DFT results

## InGaZnO4 (R3m) with Hf on 25% of the Zn sites (3.1×10²¹ cm⁻³), crystal with Ga and Zn in separate layers, periodic array of neutral dopants, at the undoped r2SCAN lattice, no spin-orbit coupling
DFT (r2SCAN) results
remark: not checked against measurements
E_F relative to the CB edge (undoped host, rigid bands, equal number of added electrons): 2.683 eV
DOS at the Fermi level in the rigid-band approximation (undoped host, same electron density): 5.6e+21 per eV per cm³

## Si3Ge (P-4m2) with Bi on 0.694% of the Si sites (2.5×10²⁰ cm⁻³), ordered alloy, periodic array of neutral dopants, site beside 2 Si and 2 Ge, at the undoped r2SCAN lattice, site symmetry mm2, no spin-orbit coupling
TASK on r2SCAN geometries results
remark: not checked against measurements; another form is close in energy, and other methods may prefer it
E_F relative to the CB edge (undoped host, rigid bands, equal number of added electrons): 0.297 eV
DOS at the Fermi level in the rigid-band approximation (undoped host, same electron density): 2.2e+21 per eV per cm³

## Nb-substituted ZnO (P63mc, Zn-site dopant fraction 2.08%, dopant density 8.8×10²⁰ cm⁻³), periodic array of neutral dopants, at the undoped r2SCAN lattice, site symmetry m, no spin-orbit coupling
DFT (r2SCAN) results
remark: not checked against measurements; another form is close in energy, and other methods may prefer it
E_F relative to the CB edge (undoped host, rigid bands, equal number of added electrons): 1.471 eV
DOS at the Fermi level in the rigid-band approximation (undoped host, same electron density): 2.6e+21 per eV per cm³

## GaN (P63mc) with Te on 1.39% of the N sites (6.1×10²⁰ cm⁻³), periodic array of neutral dopants, at the undoped r2SCAN lattice, no spin-orbit coupling
DFT (r2SCAN) results
remark: not checked against measurements
Fermi level relative to the conduction band minimum: 0.954 eV